Calculated properties

| Formula | Symmetry | observed | Functional | Formation energy [eV/atom] |
|---|---|---|---|---|
| LiBaLuF₆ | P312, No. 149 | - | r²SCAN | -3.98 |
| VO₂(OH) | Cc, No. 9 | - | r²SCAN | -1.99 |
| Sr₃Zn₃Sb₄ | I-43d, No. 220 | - | r²SCAN | -0.75 |
| RbNaHfO₃ | Cmcm, No. 63 | - | r²SCAN | -2.74 |
| YIO₄ | P2/c, No. 13 | - | HSE | -1.55 |
| LiBeI₃ | C2/m, No. 12 | - | r²SCAN+rVV10 | -0.91 |
| MgRh₄Al₃ | I4/mmm, No. 139 | - | r²SCAN | -1.06 |
| β-SeO2 | Pmc21 | SeO2 (P42/mbc): formation enthalpy = -225.4 kJ/mol (298 K) | optB86b-vdW | -0.76 |